We ran r2SCAN meta-GGA on EuPd2As2 in I4/mmm, no. 139 and found that its magnetic moment is 0.00 μB/atom.